Relaxed structures from a DFT study of Se on Ge's site at the 90° Shockley partial in Ge (Fd-3m)

They can include metastable forms and reference structures, such as a clean host or a free molecule. Learned potentials proposed many of the starting structures, and made any amorphous part.

The defect in the dipole's cell (Ge575Se), relaxed in r2SCAN:
576
Lattice="19.6782 -19.7375 0.0104 21.9969 19.7375 -0.0297 0 0 16.0607" pbc="T T T"
Ge 20.503 -16.857 0.012
Ge 22.783 -16.016 0.013
Ge 15.72 -13.587 0.005
Ge 22.693 -13.557 0.01
Ge 18.04 -12.748 0.009
Ge 24.971 -12.688 0.008
Ge 11.001 -10.318 0.01
Ge 18.015 -10.281 0.009
Ge 24.948 -10.245 0.007
Ge 20.339 -9.454 0.008
Ge 20.373 -6.992 0.011
Ge 27.274 -6.986 0.001
Ge 15.73 -6.169 0.004
Ge 22.698 -6.162 0.01
Ge 29.581 -6.193 0.021
Ge 8.615 -6.147 0.007
Ge 29.642 -3.752 0.044
Ge 15.834 -3.697 0.006
Ge 22.803 -3.703 0.014
Ge 3.838 -2.875 0.017
Ge 18.207 -2.885 0.008
Ge 25.13 -2.868 0.014
Ge 18.517 -0.431 0.015
Ge 25.383 -0.413 0.009
Ge 1.141 0.414 0.028
Ge 20.85 0.416 0.002
Ge 27.725 0.411 -0.011
Ge 35.498 2.768 -0.013
Ge 7.671 2.921 -0.004
Ge 21.139 2.869 0.009
Ge 28.121 2.854 0.013
Ge 14.352 3.02 0.019
Ge 30.54 3.599 0.049
Ge 23.482 3.707 0.012
Ge 16.655 3.762 0.006
Ge 30.618 6.096 0.017
Ge 16.718 6.198 0.006
Ge 23.6 6.168 0.004
Ge 32.978 6.905 -0.016
Ge 19.024 7.003 0
Ge 25.94 6.984 0.008
Ge 19.05 9.45 -0.001
Ge 25.978 9.451 -0.002
Ge 14.461 10.256 0.014
Ge 21.353 10.281 -0.008
Ge 28.313 10.262 0.006
Ge 14.444 12.688 0.038
Ge 21.322 12.736 -0.014
Ge 28.292 12.74 -0.008
Ge 16.739 13.485 -0.014
Ge 23.625 13.566 -0.015
Ge 23.533 16.026 -0.018
Ge 18.918 16.826 -0.019
Ge 31.951 -3.012 0.097
Ge 3.504 -0.411 0.08
Ge 7.952 0.452 0.071
Ge 13.922 0.642 0.279
Ge 32.487 -0.647 0.408
Ge 11.603 0.651 1.309
Ge 34.819 -0.592 1.664
Ge 11.037 3.004 1.843
Ge 12.2 -6.09 1.942
Ge 12.237 -3.583 1.876
Ge 8.714 7.076 1.939
Ge 17.032 -16.86 2.008
Ge 19.329 -16.019 2.017
Ge 19.228 -13.561 2.014
Ge 26.123 -13.521 2
Ge 14.495 -12.81 2.012
Ge 21.532 -12.732 2.014
Ge 14.497 -10.312 2.008
Ge 21.501 -10.275 2.013
Ge 28.379 -10.239 1.984
Ge 16.836 -9.472 2.019
Ge 30.694 -9.486 2.002
Ge 9.837 -9.447 2.021
Ge 23.804 -9.436 2.015
Ge 30.695 -7.066 2.01
Ge 16.874 -6.992 2.024
Ge 23.835 -6.985 2.016
Ge 9.846 -6.935 2.009
Ge 19.219 -6.175 2.022
Ge 26.146 -6.163 2.008
Ge 5.042 -3.686 2.031
Ge 19.326 -3.708 2.029
Ge 26.242 -3.71 2.014
Ge 35.24 -2.987 1.977
Ge 21.673 -2.876 2.022
Ge 28.552 -2.897 2.043
Ge 7.363 -2.825 2.042
Ge 14.68 -2.821 1.991
Ge 21.919 -0.417 2.03
Ge 28.782 -0.433 1.998
Ge 17.489 0.419 2.047
Ge 24.262 0.427 2.011
Ge 39.392 0.419 1.978
Ge 4.263 2.889 2.014
Ge 17.711 2.876 2.019
Ge 24.618 2.875 2.023
Ge 34.157 3.506 1.984
Ge 20.031 3.703 2.019
Ge 26.999 3.684 2.036
Ge 6.507 3.774 1.981
Ge 13.266 3.901 2
Ge 34.15 6.029 1.985
Ge 20.141 6.16 2.01
Ge 27.104 6.154 2.018
Ge 13.294 6.307 2.01
Ge 29.472 6.929 2.042
Ge 15.606 7.033 2.011
Ge 22.459 6.997 2.01
Ge 29.501 9.43 2.014
Ge 15.614 9.46 2.017
Ge 22.499 9.458 2.004
Ge 17.91 10.269 2.009
Ge 24.819 10.285 2.004
Ge 17.879 12.708 2.006
Ge 24.799 12.75 1.998
Ge 20.162 13.552 1.995
Ge 27.12 13.582 2
Ge 20.072 16.002 1.985
Ge 22.347 16.847 1.989
Ge 22.036 19.309 2
Ge 32.984 -6.268 2.08
Ge 32.98 -3.843 2.124
Ge 15.175 -0.387 2.089
Ge 4.676 0.438 2.087
Ge 31.692 2.727 2.079
Ge 7.089 -0.353 2.197
Ge 31.129 0.292 2.283
Ge 11.741 -0.357 3.612
Ge 35.793 0.351 3.789
Ge 11.136 -2.768 3.911
Ge 38.203 -0.438 3.922
Ge 9.883 3.86 3.864
Ge 9.87 6.284 3.923
Ge 20.507 -16.85 4.026
Ge 22.786 -16.008 4.029
Ge 15.724 -13.589 4.015
Ge 22.687 -13.557 4.023
Ge 18.044 -12.754 4.021
Ge 24.974 -12.724 4.018
Ge 11.005 -10.314 4.023
Ge 18.02 -10.287 4.021
Ge 24.938 -10.281 4.018
Ge 20.342 -9.462 4.021
Ge 27.231 -9.46 4
Ge 13.334 -9.438 4.007
Ge 20.378 -7 4.023
Ge 27.237 -7.033 4.013
Ge 13.352 -6.932 3.986
Ge 29.546 -6.299 4.011
Ge 22.698 -6.165 4.023
Ge 8.687 -6.06 4.029
Ge 15.714 -6.137 4.03
Ge 29.577 -3.894 4.023
Ge 36.344 -3.763 4.016
Ge 15.789 -3.654 4.04
Ge 22.805 -3.708 4.023
Ge 8.677 -3.536 4.023
Ge 3.811 -2.883 4.028
Ge 18.182 -2.868 4.038
Ge 25.127 -2.879 4.018
Ge 3.485 -0.419 4.037
Ge 25.349 -0.422 4.015
Ge 1.159 0.427 4.011
Ge 27.667 0.385 3.988
Ge 28.15 2.818 4.047
Ge 35.484 2.815 3.968
Ge 14.286 2.91 3.985
Ge 21.145 2.872 4.03
Ge 7.618 3.021 4.016
Ge 16.599 3.707 4.021
Ge 23.487 3.711 4.027
Ge 37.805 3.68 3.981
Ge 16.695 6.16 4.017
Ge 23.608 6.176 4.018
Ge 32.994 6.912 4.003
Ge 19.005 6.977 4.016
Ge 25.95 6.999 4.019
Ge 12.157 7.076 4.016
Ge 19.04 9.426 4.01
Ge 12.155 9.495 4.021
Ge 25.996 9.474 4.011
Ge 14.47 10.245 4.029
Ge 21.34 10.27 4.011
Ge 28.338 10.299 4.013
Ge 21.314 12.727 4.003
Ge 28.341 12.795 4.003
Ge 16.728 13.529 4.009
Ge 23.614 13.556 4.002
Ge 23.517 16.013 3.995
Ge 18.916 16.848 3.984
Ge 31.813 -3.011 4.143
Ge 18.481 -0.413 4.105
Ge 14.034 0.446 4.07
Ge 20.842 0.418 4.067
Ge 30.601 3.556 4.12
Ge 30.64 6.066 4.067
Ge 14.46 12.666 4.051
Ge 8.052 0.632 4.301
Ge 31.259 -0.652 4.632
Ge 10.36 0.643 5.344
Ge 28.958 -0.631 5.775
Ge 34.942 -0.447 5.914
Ge 39.361 0.409 5.938
Ge 10.917 2.987 5.873
Ge 17.014 -16.867 6.026
Ge 19.317 -16.03 6.034
Ge 19.22 -13.569 6.034
Ge 26.119 -13.506 6.041
Ge 14.551 -12.748 6.024
Ge 21.525 -12.742 6.034
Ge 14.527 -10.269 6.013
Ge 21.492 -10.284 6.033
Ge 28.385 -10.252 6.003
Ge 9.839 -9.452 6.034
Ge 16.86 -9.451 6.027
Ge 23.796 -9.454 6.026
Ge 30.685 -9.455 6.036
Ge 16.893 -6.982 6.026
Ge 23.821 -7.005 6.031
Ge 30.687 -7.034 6.04
Ge 9.847 -6.944 6.033
Ge 19.236 -6.169 6.03
Ge 26.127 -6.196 6.022
Ge 12.195 -6.097 6.011
Ge 26.194 -3.758 6.028
Ge 5.024 -3.705 6.024
Ge 19.346 -3.708 6.032
Ge 12.224 -3.593 5.987
Ge 28.499 -3.008 6.007
Ge 21.693 -2.874 6.033
Ge 35.188 -2.92 6.005
Ge 7.326 -2.821 6.019
Ge 24.319 0.426 6.042
Ge 4.265 2.903 6.028
Ge 17.692 2.87 6.035
Ge 24.625 2.879 6.034
Ge 13.226 3.748 6.003
Ge 20.021 3.696 6.031
Ge 26.998 3.692 6.03
Ge 34.315 3.66 6.015
Ge 6.515 3.797 6.044
Ge 34.229 6.134 6.008
Ge 13.262 6.195 6.01
Ge 20.135 6.155 6.025
Ge 27.103 6.161 6.026
Ge 15.572 6.986 6.024
Ge 22.455 6.99 6.023
Ge 29.462 6.955 6.041
Ge 8.729 7.053 5.959
Ge 15.598 9.423 6.031
Ge 29.498 9.447 6.024
Ge 22.497 9.451 6.017
Ge 17.898 10.247 6.013
Ge 24.816 10.277 6.016
Ge 17.879 12.69 6.001
Ge 24.793 12.741 6.008
Ge 20.157 13.557 6.005
Ge 27.111 13.568 6.007
Ge 20.072 16.014 5.996
Ge 22.352 16.854 6
Ge 22.048 19.32 5.98
Ge 32.991 -6.273 6.063
Ge 32.973 -3.854 6.095
Ge 14.636 -2.819 6.074
Ge 6.808 -0.382 6.13
Ge 21.984 -0.421 6.053
Ge 4.506 0.436 6.069
Ge 17.312 0.426 6.114
Ge 31.99 2.795 6.108
Ge 14.888 -0.349 6.213
Ge 32.655 0.385 6.322
Ge 10.23 -0.389 7.622
Ge 10.856 -2.803 7.918
Ge 27.963 0.357 7.886
Ge 36.047 0.371 7.922
Ge 9.885 3.848 7.915
Ge 20.498 -16.855 8.046
Ge 22.78 -16.016 8.046
Ge 15.732 -13.572 8.04
Ge 22.691 -13.557 8.042
Ge 18.05 -12.741 8.044
Ge 24.97 -12.688 8.04
Ge 11.009 -10.305 8.045
Ge 18.021 -10.273 8.042
Ge 24.947 -10.246 8.038
Ge 13.346 -9.462 8.025
Ge 20.344 -9.451 8.042
Ge 27.249 -9.426 8.012
Ge 13.381 -6.972 8.003
Ge 20.379 -6.988 8.044
Ge 27.274 -6.985 8.029
Ge 15.736 -6.163 8.036
Ge 22.705 -6.16 8.041
Ge 29.583 -6.189 8.046
Ge 8.617 -6.147 8.037
Ge 36.348 -3.8 7.983
Ge 8.534 -3.669 8.028
Ge 15.839 -3.693 8.039
Ge 22.812 -3.699 8.045
Ge 29.629 -3.745 8.046
Ge 3.837 -2.873 8.047
Ge 18.213 -2.881 8.042
Ge 25.145 -2.87 8.035
Ge 25.53 -0.426 7.985
Ge 38.354 -0.437 7.982
Ge 20.868 0.414 8.044
Ge 28.202 2.825 7.996
Ge 35.523 2.808 8.024
Ge 7.669 2.922 8.027
Ge 21.143 2.868 8.039
Ge 30.62 3.58 8.046
Ge 23.485 3.705 8.036
Ge 37.825 3.699 8.023
Ge 16.651 3.764 8.038
Ge 30.649 6.088 8.034
Ge 16.716 6.199 8.035
Ge 23.6 6.167 8.032
Ge 9.861 6.271 7.969
Ge 33.001 6.925 8.017
Ge 12.158 7.049 8.013
Ge 19.021 7.004 8.029
Ge 25.939 6.983 8.03
Ge 19.049 9.45 8.023
Ge 12.156 9.473 8.021
Ge 25.979 9.451 8.025
Ge 14.466 10.241 8.038
Ge 21.35 10.285 8.021
Ge 28.311 10.269 8.027
Ge 21.321 12.741 8.014
Ge 28.292 12.745 8.018
Ge 16.736 13.503 8
Ge 23.624 13.57 8.016
Ge 23.533 16.029 8.011
Ge 18.916 16.834 8
Ge 31.944 -3.001 8.131
Ge 3.5 -0.41 8.112
Ge 18.529 -0.429 8.054
Ge 1.133 0.417 8.062
Ge 7.953 0.453 8.103
Ge 14.349 3.02 8.051
Ge 14.454 12.668 8.052
Ge 13.918 0.642 8.312
Ge 32.548 -0.659 8.567
Ge 11.6 0.651 9.34
Ge 34.815 -0.627 9.773
Ge 12.237 -3.582 9.907
Ge 11.036 3.004 9.874
Ge 26.123 -13.518 10.033
Ge 14.501 -12.809 10.05
Ge 21.531 -12.732 10.049
Ge 14.5 -10.309 10.042
Ge 21.503 -10.274 10.047
Ge 28.377 -10.234 10.018
Ge 30.687 -9.472 10.042
Ge 23.807 -9.433 10.048
Ge 23.841 -6.982 10.049
Ge 30.687 -7.046 10.05
Ge 9.847 -6.932 10.042
Ge 26.153 -6.159 10.04
Ge 12.2 -6.089 9.975
Ge 26.241 -3.706 10.048
Ge 35.268 -3.019 10.014
Ge 14.68 -2.82 10.022
Ge 28.799 -0.457 10.048
Ge 21.991 -0.42 10.047
Ge 24.378 0.412 10.011
Ge 39.365 0.409 10.024
Ge 4.263 2.891 10.045
Ge 17.711 2.879 10.049
Ge 24.642 2.869 10.03
Ge 34.191 3.509 10.037
Ge 20.031 3.705 10.046
Ge 27.023 3.664 10.014
Ge 6.507 3.776 10.012
Ge 13.264 3.9 10.031
Ge 34.157 6.035 10.023
Ge 27.114 6.143 10.024
Ge 20.14 6.162 10.037
Ge 13.294 6.306 10.042
Ge 29.472 6.946 10.04
Ge 15.606 7.03 10.042
Ge 22.458 6.997 10.036
Ge 8.714 7.079 9.972
Ge 29.5 9.442 10.029
Ge 15.616 9.454 10.045
Ge 22.498 9.458 10.032
Ge 17.91 10.269 10.029
Ge 24.819 10.285 10.03
Ge 17.881 12.708 10.019
Ge 24.798 12.751 10.026
Ge 20.162 13.554 10.022
Ge 27.119 13.583 10.028
Ge 20.068 16.004 10.011
Ge 22.343 16.849 10.016
Ge 22.019 19.31 10.031
Ge 17.032 -16.867 10.056
Ge 19.328 -16.02 10.057
Ge 19.227 -13.563 10.051
Ge 16.839 -9.47 10.052
Ge 9.839 -9.444 10.053
Ge 16.878 -6.989 10.057
Ge 32.996 -6.322 10.098
Ge 19.225 -6.172 10.054
Ge 33.026 -3.908 10.098
Ge 5.04 -3.686 10.061
Ge 19.337 -3.704 10.061
Ge 21.69 -2.873 10.054
Ge 28.557 -2.906 10.057
Ge 7.362 -2.826 10.072
Ge 15.173 -0.387 10.119
Ge 4.675 0.439 10.117
Ge 17.486 0.422 10.076
Ge 31.72 2.779 10.127
Ge 7.089 -0.353 10.227
Ge 31.109 0.354 10.207
Ge 11.739 -0.357 11.642
Ge 11.133 -2.768 11.942
Ge 9.882 3.859 11.895
Ge 13.331 -9.442 12.039
Ge 27.248 -9.427 12.035
Ge 13.352 -6.934 12.018
Ge 36.369 -3.807 12.047
Ge 38.165 -0.45 11.975
Ge 35.731 0.258 11.97
Ge 1.157 0.426 12.037
Ge 35.463 2.736 12.026
Ge 14.287 2.909 12.015
Ge 21.154 2.871 12.05
Ge 7.618 3.02 12.047
Ge 23.499 3.705 12.039
Ge 37.779 3.651 12.027
Ge 16.695 6.162 12.05
Ge 23.612 6.171 12.038
Ge 9.869 6.283 11.954
Ge 32.987 6.907 12.037
Ge 19.005 6.98 12.044
Ge 25.955 6.989 12.033
Ge 12.156 7.076 12.046
Ge 19.039 9.43 12.037
Ge 25.997 9.467 12.032
Ge 21.34 10.27 12.039
Ge 28.337 10.298 12.037
Ge 21.312 12.726 12.032
Ge 28.339 12.794 12.031
Ge 16.74 13.499 12.033
Ge 23.613 13.555 12.031
Ge 23.511 16.012 12.024
Ge 18.923 16.842 12.017
Ge 20.514 -16.849 12.06
Ge 22.792 -16.002 12.062
Ge 15.709 -13.615 12.054
Ge 22.695 -13.549 12.055
Ge 18.032 -12.765 12.057
Ge 24.983 -12.709 12.05
Ge 11.005 -10.317 12.057
Ge 18.016 -10.296 12.055
Ge 24.953 -10.259 12.051
Ge 20.34 -9.463 12.054
Ge 20.382 -6.999 12.056
Ge 27.266 -6.987 12.051
Ge 22.706 -6.159 12.056
Ge 29.578 -6.213 12.06
Ge 8.685 -6.059 12.059
Ge 15.713 -6.138 12.06
Ge 29.596 -3.77 12.08
Ge 15.79 -3.655 12.069
Ge 22.82 -3.701 12.059
Ge 8.674 -3.536 12.053
Ge 31.92 -3.104 12.137
Ge 3.807 -2.885 12.058
Ge 18.184 -2.868 12.066
Ge 25.15 -2.864 12.06
Ge 3.482 -0.421 12.064
Ge 18.494 -0.413 12.122
Ge 25.422 -0.411 12.064
Ge 14.032 0.445 12.098
Ge 20.864 0.416 12.072
Ge 27.768 0.419 12.072
Ge 28.131 2.864 12.062
Ge 30.534 3.639 12.109
Ge 16.6 3.709 12.052
Ge 30.62 6.122 12.071
Ge 12.154 9.495 12.051
Ge 14.473 10.232 12.061
Ge 14.469 12.649 12.084
Se 32.223 -0.618 12.257
Ge 8.052 0.631 12.331
Ge 10.36 0.643 13.375
Ge 10.918 2.986 13.903
Ge 14.499 -10.313 14.043
Ge 28.387 -10.249 14.033
Ge 12.193 -6.098 14.04
Ge 12.223 -3.593 14.016
Ge 35.287 -2.933 14.049
Ge 7.323 -2.823 14.049
Ge 39.363 0.392 13.969
Ge 34.193 3.502 14.047
Ge 13.228 3.745 14.031
Ge 34.159 6.027 14.041
Ge 13.264 6.192 14.038
Ge 22.461 6.986 14.049
Ge 8.73 7.055 13.988
Ge 22.498 9.447 14.045
Ge 17.901 10.242 14.046
Ge 24.819 10.27 14.043
Ge 17.881 12.682 14.038
Ge 24.792 12.736 14.037
Ge 20.158 13.552 14.038
Ge 27.111 13.563 14.038
Ge 20.071 16.007 14.032
Ge 22.35 16.851 14.033
Ge 22.052 19.317 14.01
Ge 17.014 -16.883 14.059
Ge 19.315 -16.033 14.065
Ge 19.222 -13.572 14.064
Ge 26.122 -13.504 14.071
Ge 14.498 -12.81 14.056
Ge 21.528 -12.737 14.064
Ge 21.5 -10.276 14.063
Ge 9.834 -9.453 14.064
Ge 16.838 -9.477 14.057
Ge 30.685 -9.45 14.062
Ge 23.807 -9.436 14.057
Ge 16.881 -7 14.055
Ge 23.841 -6.981 14.063
Ge 30.688 -7.027 14.075
Ge 9.844 -6.945 14.063
Ge 32.993 -6.279 14.087
Ge 19.226 -6.179 14.059
Ge 26.153 -6.15 14.061
Ge 5.022 -3.709 14.055
Ge 19.34 -3.715 14.06
Ge 26.246 -3.698 14.072
Ge 21.688 -2.876 14.062
Ge 28.566 -2.891 14.099
Ge 14.634 -2.819 14.102
Ge 34.7 -0.547 14.083
Ge 21.973 -0.422 14.068
Ge 28.879 -0.448 14.087
Ge 4.506 0.435 14.096
Ge 17.316 0.426 14.132
Ge 24.302 0.431 14.058
Ge 31.74 2.767 14.098
Ge 4.269 2.902 14.058
Ge 17.697 2.87 14.062
Ge 24.612 2.883 14.061
Ge 20.028 3.696 14.055
Ge 26.977 3.704 14.066
Ge 6.518 3.798 14.074
Ge 20.138 6.157 14.052
Ge 27.093 6.17 14.055
Ge 15.572 6.987 14.059
Ge 29.451 6.966 14.072
Ge 15.598 9.426 14.07
Ge 29.491 9.452 14.054
Ge 33.061 -3.859 14.154
Ge 6.808 -0.384 14.158
Ge 14.89 -0.349 14.238
Ge 31.266 0.323 14.422
Ge 10.231 -0.389 15.652
Ge 10.856 -2.804 15.947
Ge 36.065 0.355 15.887
Ge 9.886 3.847 15.944
Ge 27.249 -9.426 16.041
Ge 13.376 -6.98 16.03
Ge 36.358 -3.831 16.044
Ge 38.364 -0.447 16.017
Ge 37.798 3.686 16.038
Ge 9.863 6.27 15.997
Ge 12.161 7.045 16.038
Ge 12.159 9.467 16.044
Ge 13.337 -9.473 16.052
Ge 8.534 -3.669 16.058
